Computed values

According to PBEsol on HSE06 geometries, Ge on Y's site next to a vacancy of O in cubic Y2O3 (Ia-3) (charge -2, spin 1/2, on the Y site with 6 O at a mean 2.28 Å, about C1 symmetry, nucleus: Y with 5 O at 2.20 to 2.36 Å and 1 Ge at 2.94 Å, 2.94 Å from the atom with the most spin) (remark: the isotropic part lacks core polarization) has a ⁸⁹Y isotropic hyperfine coupling constant of -47.0 MHz and an Y-89 axial HFCC b (A∥ = a_iso + 2b) of -3.45 MHz.
At the r2SCAN with HSE06 band edges level, interstitial W in rutile MgF2 (remark: a lower state may be missing; spin-orbit coupling matters here, and is left out; less sure for a partly filled d or f shell; a charge may not be stable; the host's gap may be too narrow) shows a double acceptor level (-/2-) above E_v of 9.22 eV and a double acceptor level (-/2-) below E_c of 0.24 eV.
At the r2SCAN-D4/SMD//B3LYP-D4 level, oxidation of the Si-H bond of SiH2(GeH3)-H (SiGe cluster model) by peracetic acid(aq) with HF(aq) (3 more explicit waters, c(etchant) = 1 mol/L, etchant preassembled, oxidation in multiple steps) (remark: this method missed its lab check) shows a free energy of activation ΔG_act (25 °C, max. rise from reactants or any prior minimum) of 96.5 kJ mol⁻¹ and a log10 of the per-bond transition state theory rate in s⁻¹ at 25 °C with 1 M preformed etchant complex of -4.1.
At the DD-PBE0 on HSE06 geometries level, Hf at the Al position paired with interstitial H in θ-Al2O3 (C2/m, #12) (charge +1, spin 1/2, on the Al site with 6 O at a mean 1.93 Å, about Cs symmetry, nucleus: O with 3 Al at 1.77 to 1.88 Å, 2.88 Å from the atom with the most spin) (remark: this charge is never the stable one) shows a ¹⁷O Fermi contact term of -53.9 MHz, a ¹⁷O dipolar hyperfine coupling T (A∥ = a_iso + 2T) of -6.12 MHz, a C_Q(¹⁷O) of 3.40 MHz and a Voronoi spin population of the atom of 0.048 electrons.
At the DD-RSH-CAM level, Ba at the Ge position in ordered GeSe0.25S0.75 (P-1, #2) (alloy with ordered site occupancy, 2i crystallographic site with 3 adjacent sulfur atoms, 2.44 Å away on average) shows a nearest-neighbour distance d_NN of Ba (neighbour: S), charge 0 of 3.00 angstrom and a displacement of Ba from the lattice site in charge state 0 of 0.49 angstrom.
According to PBEsol, the aluminum (111) surface with a quarter of its top-layer atoms replaced by platinum (remark: the added element's arrangement is assumed) has a workfunction of 4.12 eV.
At the r2SCAN molecular dynamics level, the recoil ejection of HfF from the surface of amorphous HfO2 bearing F, in a rearranged configuration (Hf at z_top − 3.49 Å (z_top = highest atom), HfF kicked as one unit along the outward normal with its shared ligands, bonded to the surface via 4 Hf-O, 2 Hf-F and 1 F-Hf, A = 1.19 nm², T = 0 K, 26.12 eV recoil, single trajectory, fragment = kicked atoms + ligands that went with them − any that came off) (remark: a learned potential made the glass) shows a backward pull on the departing fragment at 231.98 fs of 2.83 eV/Å, a backward pull on the departing fragment at 260.64 fs of -0.12 eV/Å and a backward pull on the departing fragment at 292.29 fs of 1.41 eV/Å.
At the r2SCAN with HSE06 band edges level, P on Se's site in MgZn3Se4 (P-43m) (an ordered alloy) (remark: a charge may not be stable; this method missed its lab check) shows a highest stable charge state of 2 e.
At the ωB97M-V/SMD//B3LYP-D4 level, aqueous Si-Si hydrolysis in SiGe modeled as the SiF3-Si(SiH3)2GeH3 cluster (associative mechanism in pure water, 3 extra explicit H2O, alternative to the lowest-energy path found) (remark: this method missed its lab check) shows a free energy of activation ΔG_act (25 °C, max. rise from reactants or any prior minimum) of 72.5 kJ mol⁻¹.
At the HSE06 ΔSCF on r2SCAN geometries level, an O atom (neighbours Ga at 1.85 Å (which has 4 O), Ga at 1.92 Å (5 O), Ga at 1.95 Å (5 O)) in amorphous Ga2O3 (defect-free, quenched sample 8) (remark: not checked against measurements; a learned potential made the glass) shows an O 1s binding energy relative to the average for oxygen in the defect-free film of -0.18 eV.
According to LDA, an SnS-type monolayer of GeTe (relaxed from a polar start) (remark: not checked against measurements) has a lattice parameter (armchair) of 4.199 angstrom, a zigzag-direction cell parameter of 4.142 angstrom, a geometric thickness (between the outermost planes of atomic centers) of 3.02 angstrom, a polar displacement of the metal atoms along the armchair direction of 0.177 angstrom, an in-plane P_2D of 259 pC/m and an effective charge per metal atom averaged over the polar displacement of 7.9 e.
According to G₀W₀@r2SCAN + r2SCAN relaxation energies, interstitial Pt in cubic CaF2 (remark: a lower state may be missing; the guest may have taken a host atom's site; spin-orbit coupling matters here, and is left out; less sure for a partly filled d or f shell; an unsure finite-size correction; the carriers may be the host's own; a charge may not be stable; the host's gap may be too narrow; not converged with the cell's size; not checked against measurements) has a transition level (4+/3+) above E_v of 2.79 eV.
At the LAK + Landauer transport level, the fcc Cu Σ5(001) twist GB with B solute (interstitial segregant, 1.56 atoms/nm² of boundary) (remark: the same calculation in r2SCAN missed its lab check on pure metals' clean boundaries; the solute changed the boundary's structure; may not be converged) shows an increase in resistance-area product over the clean boundary of 0.042 fΩ m², an AR of 0.198 fΩ m², a 1 − T̄ (T̄ = mean electron transmission probability) of 18.0 % and a Landauer–Büttiker conductance per unit area of 0.9058 ×10¹⁵ S/m².
At the HSE06 + one-dimensional multiphonon theory level, Mg at the Si position paired with Mg at the Si position in 4H-SiC (hk configuration on the Si sublattice, M = 5 μB (q = +1) and 4 μB (q = 0), metastable geometry in the 0 charge state) (remark: the spin is unsure; from an extrapolated curve; such values missed their lab check badly, and real capture can be far faster) shows a σ_p (direct multiphonon, 300 K, q = 0) of 1.1e-14 cm², a σ_p (direct multiphonon, 150 K, q = 0) of 1.6e-14 cm², a σ_p (direct multiphonon, 450 K, q = 0) of 8.4e-15 cm², a hole capture coefficient C_p at 300 K by direct multiphonon capture, initial charge state 0 of 9.9e-08 cm³/s and a local Arrhenius activation energy of the cross-section for capturing a hole at charge 0, near 300 K of -0.02 eV.
According to optB86b-vdW on r2SCAN geometries, Cu migration by the vacancy mechanism in IrAl (Pm-3m) (on Al's site, paired with a vacancy of Al) (remark: the same calculation in r2SCAN missed its lab check; may not be converged with the cell's size; an upper bound) has a Q at fixed vacancy concentration of 2.47 eV.
According to HSE06 ΔSCF on r2SCAN geometries, an O atom (neighbours Ga at 1.84 Å (which has 4 O), Ga at 1.89 Å (4 O), Zn at 2.01 Å (5 O); 2.53 Å from the defect) at an O vacancy with one H 3.9 Å away (charge -1; as H on metal; the missing O was bonded to 2 In and 1 Ga; the metals nearest to the vacant site are In at 1.6 Å, In at 2.0 Å, In at 2.9 Å, In at 3.5 Å and Ga at 3.5 Å) in low-density amorphous InGaZnO4 (5.24 g/cm³) (remark: not checked against measurements; a learned potential made the glass; metals trap two of the electrons, and in HSE06 such forms are almost never as stable as charge +1; without the cell's charged background, about 0.2 eV higher per unit of positive charge) has an O 1s binding energy relative to the average for oxygen in the defect-free film of 0.18 eV.
According to r2SCAN, a free-standing (112) nanofilm (thickness 0.69 nm) of TiAl3 (I4/mmm, #139) (Al3Ti-type (D0₂₂), 3 atomic layers, at 300 K, current direction [1-10]) (remark: not checked against measurements; magnetic here, unlike the bulk, perhaps spuriously; functionals differ widely on its moments) has a conductivity ratio σ/σ_bulk assuming equal, constant relaxation times of 0.371.
According to HSE06 on r2SCAN geometries, substitutional Sc on the Ga site at a pure-edge threading dislocation (b = a) in GaN (P6_3mc, #186) (Burgers vector 1/3⟨11-20⟩, line along [0001], glide plane (1-100), core structure: 5/7 ring, one defect per 10.4 Å of line) (remark: the same calculation in r2SCAN missed its lab check in Si) has a defect–dislocation binding energy for q = 0, positive for attraction of 0.99 eV.
According to r2SCAN, an O atom (of a hydroxyl; neighbours In at 2.04 Å (which has 6 O), In at 2.10 Å (6 O); H at 1.025 Å; 1.02 Å from the defect) at interstitial H (charge -1; as a hydroxyl; nearest metals Zn at 2.5 Å, In at 2.5 Å, In at 2.7 Å, In at 2.8 Å and In at 3.0 Å) in non-crystalline In–Ga–Zn oxide with [In]:[Ga]:[Zn] = 4:1:1 (remark: such values missed their lab check; a learned potential made the glass; metals trap two of the electrons, and in HSE06 such forms are almost never as stable as charge +1; includes a lasting rearrangement of the glass) has an oxygen-17 quadrupolar coupling C_Q of 3.30 MHz and an electric-field-gradient (EFG) asymmetry η of 0.63.
At the ωB97M-V/SMD//B3LYP-D4 level, the first transition state in the aqueous cleavage of the Ge-O bond of Ge(GeH3)(OH)2-OGeH3 (a cluster model of germanium's native oxide) by water (3 further explicit waters, in pure water, associative path; at this point: Ge-O forms and 2 H transfers) shows a Wiberg bond order between the central Ge and the leaving O of 0.59, an IAO charge on the central Ge atom of 1.32 e, an IAO atomic charge on the departing O atom of -0.84 e and a WBI(Ge–O, forming) of 0.50.
According to RPBE//rev-vdW-DF2, Al(dmap)(CH3) adsorbed on Al-terminated θ-CuAl2(001) precovered with 3.3 dmap per nm² (1.83 nm² cell, dmap: 1-dimethylamino-2-propoxide) (remark: the same calculation in rev-vdW-DF2 missed its lab check on clean surfaces; the clean surface's cell may differ in width; it binds differently on the clean surface) has a change in E_ads with respect to the pristine surface (positive = less strongly bound) of 2.35 eV.
According to transition-state theory with Eckart tunneling on CCSD(T)//ωB97X-D3(BJ), the gas-phase conversion of TaBr2Cl3 to TaBrCl4 via protonolysis by HCl with release of HBr (remark: the same calculation in ωB97M-V missed its lab check on rates; its basis overbinds saddles with such heavy atoms, so the barrier is probably too low) has a log₁₀[k_∞(100 °C)/(cm³ molec⁻¹ s⁻¹)] of -16.1, a log₁₀[k_∞(200 °C)/(cm³ molec⁻¹ s⁻¹)] of -15.6, a log₁₀[k_∞(300 °C)/(cm³ molec⁻¹ s⁻¹)] of -15.2 and a log₁₀[k_∞(400 °C)/(cm³ molec⁻¹ s⁻¹)] of -14.8.
According to r2SCAN, an extra Sb atom in amorphous W39Si23N38 (relaxed from the largest voids, mean over sites) (remark: a learned potential made the glass) has a q_Bader(Sb) at the energy minimum of 0.57 e, a Sb Bader volume at the local minimum of 21.1 Å3, a local magnetic moment of Sb in the relaxed position of 0 Bohr magnetons and a d_NN of Sb at its relaxed site of 2.26 angstrom.
According to r2SCAN+rVV10//rev-vdW-DF2, the reaction SiHCl3* → SiHCl2* + Cl* on Si-terminated IrSi(011) (axes b < a < c) precovered with 5.1 F per nm² (1.57 nm² cell) (remark: not checked against measurements) has a ΔE_r (each adsorbed species calculated separately) of -0.72 eV.
At the transition-state theory with Eckart tunneling on r2SCAN-D4//ωB97X-D3(BJ) level, the gas-phase conversion of HfI4 to HfBrI3 via protonolysis by HBr with release of HI (remark: the same calculation in ωB97M-V missed its lab check on rates) shows a log₁₀[k_∞(100 °C)/(cm³ molec⁻¹ s⁻¹)] of -14.4, a log₁₀[k_∞(200 °C)/(cm³ molec⁻¹ s⁻¹)] of -13.9, a log₁₀[k_∞(300 °C)/(cm³ molec⁻¹ s⁻¹)] of -13.5 and a log₁₀[k_∞(400 °C)/(cm³ molec⁻¹ s⁻¹)] of -13.3.
According to transition-state theory on HSE06-D3(BJ) on r2SCAN+rVV10 geometries, a single He atom on a freestanding 1H-MoSe2 monolayer with one Se vacancy in the top surface (remark: not checked against measurements; rough, by a factor of ten or more; no tunnelling) has a log10 of the permeation rate per pore in s⁻¹ from the gas at 1 bar and 25 °C of -70.6 and a log10 of the permeation rate per pore in s⁻¹ from the gas at 1 bar and 400 °C of -27.6.
At the optB88-vdW//rev-vdW-DF2 level, the reaction Ni(iPr-dad)2* → Ni(CH3CH(CH3)NCHCHNC(CH3)CH3)(iPr-dad)* + H* on Ni/Si-terminated NiSi(111) precovered with 1.3 N(CH3)2 per nm² (1.54 nm² cell, iPr-dad: 1,4-diisopropyl-1,4-diazabutadiene) (remark: the same calculation in rev-vdW-DF2 missed its lab check on clean surfaces' barriers; any barrier to entering the layer is left out) shows an E_TS relative to the gas-phase reactant of -1.05 eV.
According to r2SCAN molecular dynamics, the recoil ejection of Cl from the surface of (-111) facet of monoclinic ZrO2, bare before replacement of O by 2 Cl at 0.8 nm⁻² (Cl recoil perpendicular to and away from the surface, site 0.16 Å below the outermost atom, 2 Cl–Zr surface bonds, cell area 1.33 nm², 0 K) (remark: not checked against measurements; it probably comes clear as an ion, and the cost of making it neutral is counted; from the kinematics of one elastic head-on hit from behind, so not a sputtering threshold) has an E_min for He ions to deliver the threshold recoil of 17.0 eV, an E_min for Ne ions to deliver the threshold recoil of 6.69 eV, an E_min for Ar ions to deliver the threshold recoil of 6.21 eV, an E_min for Kr ions to deliver the threshold recoil of 7.41 eV, an E_min for Xe ions to deliver the threshold recoil of 9.24 eV and an electron beam energy at the knock-on threshold of 91.8 keV.
At the r2SCAN level, As at the Si position paired with C at the O position in alpha-quartz SiO2 (N↑ − N↓ equivalent to 1 μB at q = 0 and 0 μB at q = -1) (remark: it has rearranged away from the named sites; such energies were too low in their lab check) shows a vertical emission energy for radiative electron capture at charge state 0 of 1.01 eV, a vertical optical ionization energy, electron to the conduction band, initial charge state -1 of 3.41 eV, a vertical luminescence energy for valence-band hole capture, initial defect charge -1 of 3.20 eV and a vertical optical transition energy for hole ionization at q = 0 of 5.60 eV.
According to LDA, bismuth- and potassium-codoped perovskite BaTiO3, 1 Bi and 1 K for Ba per 8 formula units (most favorable arrangement found, cell and ions relaxed, space group P4mm, referred to pseudo-cubic axes a ≤ b ≤ c) (remark: not checked against measurements; functionals give different space groups; includes local shifts around the defects) has a mean polar off-centring of titanium along the a axis of 0.000 angstrom, an average polar displacement of Ti along b of 0.000 angstrom and a mean Ti polar displacement along the c axis of 0.173 angstrom.
At the G0W0@ωB97X-D3(BJ)//ωB97X-D3(BJ) level, gaseous FeF(CO)3 (name: tricarbonylfluoroiron) (remark: not checked against measurements; a ground state's spin is unsure) shows a binding energy of occupied level 1 counted down from the HOMO, degenerate levels counted once of 7.8 eV, a binding energy of occupied level 2 counted down from the HOMO, degenerate levels counted once of 9.4 eV, a binding energy of occupied level 3 counted down from the HOMO, degenerate levels counted once of 9.7 eV, a binding energy of occupied level 4 counted down from the HOMO, degenerate levels counted once of 10.1 eV, a binding energy of occupied level 5 counted down from the HOMO, degenerate levels counted once of 12.2 eV and a binding energy of occupied level 6 counted down from the HOMO, degenerate levels counted once of 12.8 eV.
At the harmonic transition-state theory on optB88-vdW//rev-vdW-DF2 level, the reaction Rh(EtCp)(cod)* + O* → Rh(cyclo[CH2CH2CHCHCH2CHCHCH])(EtCp)* + OH* on Rh(211) precovered with 7.9 O per nm² (1.78 nm² cell, cod: 1,5-cyclooctadiene) (remark: the same calculation in rev-vdW-DF2 missed its lab check on clean surfaces' barriers; the layer rearranges into a higher form than its reference, and a lower one may exist; may be too fast, as any rise to the separated fragments isn't counted) shows a log10 k_fwd (s⁻¹ per site, unit coverages) at 200 °C of -0.5, a log10 k_fwd (s⁻¹ per site, unit coverages) at 300 °C of 1.7 and a log10 k_fwd (s⁻¹ per site, unit coverages) at 400 °C of 3.3.